| compound | symmetry | functional | remark | result |
|---|---|---|---|---|
| LaY2Te4 | Cmcm | HSE | - | calculated Eg (with SOC) 0.00 eV |
| BaSr3F8 | Pm-3m | r²SCAN | - | band gap pressure coefficient 52.7 meV/GPa; calculated ∂Eg/∂(ln V) -3.71 eV; calculated direct-gap volume deformation potential aV -5.08 eV; inverse volume compressibility 70.4 GPa |
| tetragonal AgSn4 | #125 | r²SCAN | - | average Bader volume of Ag 21.0 Å^3; average Bader volume of Sn 27.1 Å^3 |
| alpha-Ca3Al2N4 | - | r²SCAN | - | second-order elastic constant C11 191 GPa; second-order elastic constant C12 65.0 GPa; second-order elastic constant C13 80.8 GPa; second-order elastic constant C22 184 GPa; second-order elastic constant C23 58.2 GPa; second-order elastic constant C33 243 GPa |
| tetragonal SrCrRhP2 | #119 | r²SCAN | - | modulus of the chromium nuclear quadrupole coupling e²Qq/h 7.23 MHz; maximum chromium nuclear quadrupole resonance (NQR) frequency 3.62 MHz; EFG Vzz (Rh) 3.32 ×10²¹ V/m²; EFG asymmetry parameter η at the Rh site 0.00; EFG Vzz (P) -2.48 ×10²¹ V/m²; EFG asymmetry parameter η at the P site 0.99 |
| trigonal Cs3Cd2SnF9 | #164 | r²SCAN | - | EFG Vzz (Cd) 0.32 ×10²¹ V/m²; EFG asymmetry parameter η at the Cd site 0.00; EFG Vzz (Sn) -0.33 ×10²¹ V/m²; EFG asymmetry parameter η at the Sn site 0.00 |
| monoclinic Cs3MoBr6 | #14 | r2SCAN+U+rVV10 | - | mean atomic volume 39.7 Å³/atom |
| orthorhombic SrCaAuGa | #38 | r²SCAN | - | Re εr at 633 nm wavelength -7.8; ε2 at 633 nm 10 |
| orthorhombic ScMn6Ga6 | #44 | r²SCAN | - | second-order elastic constant C11 222 GPa; second-order elastic constant C12 41.6 GPa; second-order elastic constant C13 38.0 GPa; second-order elastic constant C22 168 GPa; second-order elastic constant C23 39.1 GPa; second-order elastic constant C33 150 GPa |
| BaAg2SiTe2Se2 | Fmm2 | r2SCAN+rVV10 | - | energy above hull (E_hull) 45 meV atom⁻¹; cohesive energy of the solid 3.73 eV per atom; density 5.78 g/cm^3; ΔEf with SOC -0.749 eV per atom |
| Rb2Sn2Ge2O7 | P-3m1 | r²SCAN | - | occupation n_4s per Ge atom 0.5; barycentre of the filled part of the Ge 4s band referenced to the valence band edge Ev -7.99 eV; occupation n_4p per Ge atom 1.0; barycentre of the filled part of the Ge 4p band referenced to the valence band edge Ev -4.81 eV; occupation n_2p per O atom 5.1; barycentre of the filled part of the O 2p band referenced to the valence band edge Ev -3.11 eV |
| orthorhombic Na2PbO2 | #60 | r²SCAN | - | splitting of the top two valence bands 0.00 eV |
| triclinic C16H11NO2 | #2 | r2SCAN+rVV10 | - | occupation n_2p per N atom 3.5; barycentre of the filled part of the N 2p band referenced to the valence band edge Ev -6.21 eV |
| rhombohedral Ni3Co3S8 | #166 | r²SCAN | - | magnetization 0.13 T; P(EF) -43 % |
| triclinic C24H20Cl2CuN4O4 | #2 | r2SCAN+rVV10 | - | hole effective mass at 2 degrees from the crystallographic c direction 17 mₑ |
| K2NaIBr6 | P-1 | r2SCAN+rVV10 | - | calculated energy band gap 1.88 eV |
| triclinic K4HfSb2F14 | #2 | r²SCAN | - | formation enthalpy -3.16 eV per atom |
| orthorhombic ordered Zr0.75Ti0.25 | #59 | r²SCAN | - | occupation n_4d per Zr atom 3.2; barycentre of the filled part of the Zr 4d band referenced to the Fermi energy -1.59 eV; occupation n_3d per Ti atom 2.8; barycentre of the filled part of the Ti 3d band referenced to the Fermi energy -1.27 eV |
| monoclinic BaPdScSe3 | #11 | r2SCAN+rVV10 | - | barycentre of the filled part of the Se 4p band referenced to the Fermi energy -2.81 eV |
| orthorhombic Sr3Ag4In4 | #71 | r²SCAN | - | second-order elastic constant C11 77.6 GPa; second-order elastic constant C12 42.2 GPa; second-order elastic constant C13 22.7 GPa; second-order elastic constant C22 72.7 GPa; second-order elastic constant C23 32.3 GPa; second-order elastic constant C33 85.0 GPa |
| monoclinic CuNb2Te4 | #6 | r²SCAN | - | N(EF) 0.44 per eV per atom |
| hexagonal SrPt3Al2 | #191 | r²SCAN | - | Sr 4d projected DOS at the Fermi level (states/eV per Sr atom) 0.20; Pt 5d projected DOS at the Fermi level (states/eV per Pt atom) 0.11; Al 3p projected DOS at the Fermi level (states/eV per Al atom) 0.23 |
| tetragonal Fr2KTaPo4 | #121 | r2SCAN+rVV10 | One compound that might be among its lowest competing phases, Ta21Po13 (structure by analogy, space group P6mm, with 136 atoms in its primitive cell), went uncalculated, so the energy above the hull may be too low | energy above hull (E_hull) 24 meV atom⁻¹ |
| tetragonal HfMn2Si2 | #139 | r²SCAN | - | mean atomic volume 14.2 Å³/atom |
| tetragonal Au2NiAl | #99 | r²SCAN | - | unscreened intraband plasma energy 6.50 eV; minimum Drude plasma frequency over polarization directions 6.44 eV; localized surface plasmon resonance quality factor −ε1/ε2 at 633 nm 0.84; total solar absorptance of an opaque surface 32 %; light transmittance τv of a 10 nm layer 35 %; bandwidth of hyperbolic dispersion 0.00 eV |
| orthorhombic Sc6Ag5Zn | #65 | r²SCAN | - | Re εr at 633 nm wavelength -1.9; ε2 at 633 nm 7.5 |
| Ra3Rh2H12 | P-3m1 | r²SCAN | - | mean atomic volume 14.6 Å³/atom |
| Rh2InGa | P4/mmm | r²SCAN | - | average Bader volume of Rh 17.2 Å^3; average Bader volume of In 13.7 Å^3; average Bader volume of Ga 12.2 Å^3 |
| tetragonal Zr4FeCo3 | #139 | r²SCAN | - | N(EF) 0.52 per eV per atom |
| monoclinic K2NaInCl6 | #14 | r2SCAN+rVV10 | - | barycentre of the filled part of the Cl 3p band referenced to the valence band edge Ev -0.87 eV |
| Bi2SnSe4 | Cmcm | r2SCAN with spin–orbit coupling | - | spin splitting of the valence band 0.00 meV; coefficient α of the SOC-induced valence-band spin splitting 0.00 eV Å; spin splitting ΔCB 0.00 meV; spin-splitting parameter α of the conduction band 0.00 eV Å |
| orthorhombic FeNi2Au | #47 | r²SCAN | - | closest Fe–Ni contact distance 2.46 Å; closest Ni–Au contact distance 2.67 Å |